Calculated properties

| formula | space group | case | functional | remark | result |
|---|---|---|---|---|---|
| C dangling bond (backed by three Si) near the interface of nitrided SiO2 on 4H-SiC(11-20) | - | 0.8 Å deep in the 4H-SiC, measured from interface 1 | HSE06 hybrid DFT | one site in one model | total spin magnetization in charge state 0 1 Bohr magnetons; nearest-neighbor distance of the C atom, to Si, charge state 0 1.838 Å; IAO charge of the C atom, charge state 0 -0.87 e; highest Hirshfeld atomic spin density, on C, q = 0 0.61 Bohr magnetons |
| CH3OH adsorbed on Rh(111) with a precoverage of 3.0 CH2CHCH2 nm⁻² | - | slab cell with a surface area of 1.01 nm² | rev-vdW-DF2 | this method missed its lab check on clean surfaces; it binds differently on the clean surface | adsorption energy difference from the bare surface (positive if weaker) 0.18 eV |
| alpha-quartz silica | - | Fe(Si) center, energetically preferred configuration in each charge state | HSE06 hybrid DFT | the supercell may bias an open shell's anisotropy; not checked against measurements | formation energy change ΔE_form of the defect in charge state 0 for a -1.5% hydrostatic change in cell volume 20 meV; formation energy change ΔE_form of the defect in charge state 0 for a +1.5% hydrostatic change in cell volume -17 meV; change in defect formation energy at -2% biaxial strain in the (001) plane for charge state 0 30 meV; change in defect formation energy at +2% biaxial strain in the (001) plane for charge state 0 -17 meV; change in defect formation energy at -1% strain under uniaxial stress along [100] for charge state 0, most favorable orientation -8 meV; change in defect formation energy at +1% strain under uniaxial stress along [100] for charge state 0, most favorable orientation -15 meV |
| F on O's site in amorphous InGaZnO4 of low density (4.75 g/cm³) | - | at an O site originally bonded to Ga at 1.82 Å, In at 2.07 Å, In at 2.17 Å | HSE06 (relaxed in HSE06) | a learned potential made the glass; not checked against measurements; one site in one model | (-/+) defect level below the bottom of the conduction band 0.12 eV |
| monoclinic (P21/c) HfO2 with Sc on 12.5% of the cation sites and Ta on 12.5% of the cation sites | - | stress-free, one quasi-random Hf24Sc4Ta4O64 cell | r²SCAN+rVV10 | - | Born effective charge Z* of Sc (average) 3.95 e; Born effective charge Z* of Hf (average) 5.17 e; Born effective charge Z* of Ta (average) 6.19 e; Born effective charge Z* of O (average) -2.57 e |
| molybdenum | #229 | randomly distributed P_Mo substitutional defects, N_defects/N_sites = 12.0/100, static ions, directional average | PBEsol + Kubo-Greenwood | not checked against measurements | ρ_res 83.4 μΩ-cm; concentration-normalised residual resistivity of the defects 7.0 μΩ cm per % of sites |
| bare Ag(100) following chlorine adsorption, 6.0 × 10¹⁴ cm⁻² Cl added | - | reaction HCl(g) → Cl(surface) + 1/2 H2(g), 1.33 nm² slab cell | RPBE//r²SCAN+rVV10 | r2SCAN+rVV10 missed its lab check | integral reaction energy at this coverage, averaged from zero coverage -0.42 eV |
| gas-phase reaction CH3CH2OH + cyclo[OSiH2OSiH2OSiH2] → CH3CH2OSiH2OSiH2OSiH2OH | - | second reactant: a molecular model of a siloxane ring of three Si; surface modeled: silica | transition-state theory with Eckart tunneling on PW6B95-D3(BJ)//ωB97X-D3(BJ) | not checked against measurements | log₁₀ of the rate coefficient in cm³ molecule⁻¹ s⁻¹ at 100 °C in the high-pressure limit -26.3; log₁₀ of the rate coefficient in cm³ molecule⁻¹ s⁻¹ at 200 °C in the high-pressure limit -23.9; log₁₀ of the rate coefficient in cm³ molecule⁻¹ s⁻¹ at 300 °C in the high-pressure limit -22.2; log₁₀ of the rate coefficient in cm³ molecule⁻¹ s⁻¹ at 400 °C in the high-pressure limit -21.0 |
| the gas-phase ion-pair formation e⁻ + MoOCl(NEtMe) → MoOCl⁻ + NEtMe⁺ (rearranged) + e⁻ | - | - | r²SCAN-D4//ωB97X-D3(BJ) | not checked against measurements; a ground state's spin is unsure | reaction threshold energy from thermochemistry at 0 K 7.38 eV |
| gas-phase dissociative electron attachment e⁻ + TaO(OMe) → Ta(OMe) + O⁻ | - | - | ωB97M-V//ωB97X-D3(BJ) | not checked against measurements; spin-contaminated | reaction threshold energy from thermochemistry at 0 K 6.53 eV |
| wurtzite GaN | P63mc | interstitial O, net spin 1 μB at charge -1 and 0 μB at charge -2, in a metastable form at charge -1 | DD-r²SCAN | one charge is never the lowest (negative U); the carrier changes its orbital on the way; from an extrapolated curve; such barriers missed their lab check, and real ones can be far lower | classical thermal barrier for hole capture from the 1D configuration-coordinate model, starting charge state -2 0.53 eV |
| hydroxylated hexagonal La2O3(0001), with 10.0 OH per nm² | - | reaction O-Hf(C5H5)(NMe2)2* + H2O → O-Hf(C5H5)(NMe2)(OH)* + HNMe2 (co-reactant's ligand exchange; following O-H* + HfCp(NMe2)3 → O-Hf(C5H5)(NMe2)2* + HNMe2; the grafted Hf is bonded to one O and one OH of the surface), 1.20 nm² cell | r²SCAN+rVV10 | this method missed its lab check on barriers; the barrier may be largely the molecule's release from another site | transition-state energy relative to the adsorbed state 0.22 eV; TS energy vs. separated reactants -0.62 eV; reverse reaction barrier measured from an intermediate 0.14 eV |